Computed values

HSE predicts that Nb5Ir7 (No. 25) has a density of states within about 0.4 eV of the Fermi energy of 0.653 states/eV per atom.

GGA-PBEsol predicts that a neutral Ag antisite on the Au site (Ag_Au) (next to 4 Ag and 8 Au) in Au4Ag (No. 139) (calculated in a cell of 25 atoms) has a density of states within about 0.4 eV of the Fermi energy of 0.253 states/eV per atom.

r²SCAN predicts that ScZrSe3 (No. 188) has a density of states within about 0.4 eV of the Fermi energy of 0.280 states/eV per atom, a Hill-averaged shear modulus G_H of 36.08 GPa, an E_Hill of 86.18 GPa, an elastic stiffness c11 of 78.87 GPa, an elastic stiffness c12 of 25.14 GPa and an elastic stiffness c13 of 21.83 GPa.

GGA-PBEsol gives Cd at the Au position (Cd_Au) in Pd2AuGa2 (No. 127) (1 out of 6) (remark: doubtful) a density of states within about 0.4 eV of the Fermi energy of 0.272 states/eV per atom.

r²SCAN gives La3Cu2Zn7 (C2/m) a density of states within about 0.4 eV of the Fermi energy of 0.563 states/eV per atom.

HSE predicts that Hf4Ni3P8 (No. 115) has a density of states within about 0.4 eV of the Fermi energy of 0.241 states/eV per atom, a Hill-averaged shear modulus G_H of 83.82 GPa, an E_Hill of 215.3 GPa, an elastic stiffness c11 of 267.3 GPa, an elastic stiffness c12 of 101.1 GPa and an elastic stiffness c13 of 131.1 GPa.

HSE gives Ga at the Si position (Ga_Si) (site 4 of 8) in Si8CGe7 (No. 6) (6.25% Ga doping) a density of states within about 0.4 eV of the Fermi energy of 0.106 states/eV per atom.

GGA-PBEsol predicts that Au at the In position (Au_In) in rocksalt indium(III) phosphide (1 out of 27) (remark: doubtful) has a density of states within about 0.4 eV of the Fermi energy of 0.421 states/eV per atom.

HSE predicts that SrCuGe (No. 187) (remark: doubtful) has a density of states within about 0.4 eV of the Fermi energy of 0.434 states/eV per atom.

vdW-DF-cx gives Zr2AgAl (No. 123) a density of states within about 0.4 eV of the Fermi energy of 0.780 states/eV per atom.

HISS predicts that Ga at the Al position (Ga_Al) in Pd3Al (No. 127) (1 out of 8) has a density of states within about 0.4 eV of the Fermi energy of 0.267 states/eV per atom.

HSE predicts that a neutral B-site vacancy (V_B) (site 1 of 3) in ScNbB3 (No. 63) (calculated in a cell of 50 atoms) has a density of states within about 0.4 eV of the Fermi energy of 0.254 states/eV per atom.

rev-vdW-DF2 gives Pb substituting for Sn in Pd9NiSn2 (P4/mmm) (1 in 4) a density of states within about 0.4 eV of the Fermi energy of 1.072 states/eV per atom and a spin polarization near the Fermi level of -3.37 %.

AM05 gives Mo substituting for Hf (3-fold site) in Hf5Co2Sb (Fmmm) (1 in 20) a density of states within about 0.4 eV of the Fermi energy of 0.987 states/eV per atom.

GGA-PBEsol predicts that Ta4Cr3 (No. 191) has a density of states within about 0.4 eV of the Fermi energy of 0.848 states/eV per atom.

LDA predicts that Fe at the Mo position (Fe_Mo) in WMoRuNi (No. 25) (1 out of 8) has a density of states within about 0.4 eV of the Fermi energy of 0.971 states/eV per atom.

r2SCAN+SOC gives Nb5Ru6Pd (No. 71) a density of states within about 0.4 eV of the Fermi energy of 0.702 states/eV per atom.

GGA-PBEsol gives a neutral Rh vacancy in MgRh2Ga4 (P42/mnm) (28-atom cell) a density of states within about 0.4 eV of the Fermi energy of 0.379 states/eV per atom.

HSE gives a neutral Mo-site vacancy (V_Mo) in HfMoAs (No. 157) (calculated in a cell of 27 atoms) a density of states within about 0.4 eV of the Fermi energy of 0.357 states/eV per atom.

GGA-PBEsol gives Zr at the Ru position (Zr_Ru) in L12 NbRu3 (1 out of 24) a density of states within about 0.4 eV of the Fermi energy of 1.080 states/eV per atom.

r²SCAN gives Li substituting for Ta in TaMoN (P4/nmm) (1 in 8) a density of states within about 0.4 eV of the Fermi energy of 0.309 states/eV per atom.

GGA-PBEsol gives a neutral Au interstitial in Ba2Pt3AuGa4 (P-4m2) (30-atom cell) a density of states within about 0.4 eV of the Fermi energy of 0.487 states/eV per atom.

r²SCAN predicts that Au at the Pt position (Au_Pt) in PtGaGe (No. 216) (1 out of 8) has a density of states within about 0.4 eV of the Fermi energy of 0.275 states/eV per atom.

GGA-PBEsol gives Au substituting for Co in Co2NiAg (I4/mmm) (1 in 18) a density of states within about 0.4 eV of the Fermi energy of 1.249 states/eV per atom, a spin polarization near the Fermi level of -73.50 %, a net μ_spin per cell of 34.03 μ_B and a maximum site-projected spin moment of 1.761 μ_B.